First-principles data

With PBEsol, we obtain for NaAlPH [P6₃mc] a mass density of 1.979 g/cc, a mean NN distance of 2.023 Å, a length of lattice vector a of 3.846 Å, a c lattice constant of 10.74 Å and an average nearest-neighbor distance at the 3-coordinate Na site of 2.383 Å.
With r2SCAN, we obtain for NaIrF₆ [R3̄] (under uniaxial strain of +3% in the [11̄00] direction) a mass density of 4.635 g/cc and a mean NN distance of 1.935 Å.
With r2SCAN, we obtain for Ti₄Cr₄C₃N [I4mm] a mass density of 5.822 g/cc, a mean NN distance of 1.979 Å, a length of lattice vector a of 4.273 Å, a c lattice constant of 14.04 Å, an average distance from N to its 6 nearest neighbors of 2.087 Å and an average distance from C to its 6 nearest neighbors of 2.096 Å.
Calculations on Sr₂SiO₄ [P2₁/m] with r2SCAN yield a mass density of 4.284 g/cc, a mean NN distance of 1.882 Å, a length of lattice vector a of 5.542 Å, a unit-cell edge length b of 5.695 Å, a c lattice constant of 6.951 Å and a conventional unit cell angle β of 109.1 degrees. Experiment gives Sr2SiO4 (phase not stated) a density of 4.5 g/cm³.
Calculations on Cs₂NaLuF₆ [Fm3̄m] with HSE06 yield a mass density of 5.142 g/cc, a mean NN distance of 2.382 Å, a length of lattice vector a of 9.071 Å and an average distance from Cs to its 8 nearest neighbors of 3.209 Å.
Calculations on LiCaP [P6₃/mmc] with r2SCAN yield a mass density of 2.239 g/cc, a mean NN distance of 2.658 Å, a length of lattice vector a of 4.244 Å, a c lattice constant of 7.415 Å and an average nearest-neighbor distance at the 12-coordinate Ca site of 3.072 Å.
Calculations on Cs₂HfBr₂I₄ [C2/m] with HSE06 yield a mass density of 4.584 g/cc, a mean NN distance of 3.000 Å, a length of lattice vector a of 14.19 Å, a unit-cell edge length b of 8.382 Å, a c lattice constant of 8.452 Å and a conventional unit cell angle β of 126.8 degrees.
With r2SCAN, we obtain for CaO [F-43m] a mass density of 2.630 g/cc, a mean NN distance of 2.257 Å, a length of lattice vector a of 5.213 Å and an average nearest-neighbor distance at the 4-coordinate Ca site of 2.257 Å. When CaO (Fm-3m) is measured, the density is 3.32 g/cm³ (293 K, approximate).
With r2SCAN, we obtain for Sr2AgMg [Amm2] a mass density of 3.590 g/cc, a mean NN distance of 3.168 Å, a length of lattice vector a of 4.704 Å, a unit-cell edge length b of 4.831 Å, a c lattice constant of 12.52 Å and an average nearest-neighbor distance at the 2-coordinate Mg site of 2.812 Å.
Calculations on In₂SbAlAs₄ [R3m] with r2SCAN yield a mass density of 5.021 g/cc, a mean NN distance of 2.594 Å, a length of lattice vector a of 4.496 Å, a c lattice constant of 38.44 Å and an average nearest-neighbor distance at the 4-coordinate Sb site of 2.614 Å.
With r2SCAN, we obtain for TaV₂Mn [Immm] a mass density of 10.23 g/cc, a mean NN distance of 2.563 Å, a length of lattice vector a of 3.000 Å, a unit-cell edge length b of 4.171 Å, a c lattice constant of 8.763 Å and an average nearest-neighbor distance at the 14-coordinate V site of 2.789 Å.
With r2SCAN, we obtain for NiSi₂ [Fm3̄m] (under uniaxial strain of +1% in the [110] direction) a mass density of 4.872 g/cc, a mean NN distance of 2.331 Å, a smallest first-neighbour distance of silicon of 2.331 Å, a longest Si–X distance (X = first-shell neighbor) of 2.337 Å and an avg. transverse strain εT of -0.374 %. In experiments on unstrained NiSi2 (Fm-3m), the density is 4.83 g/cm³.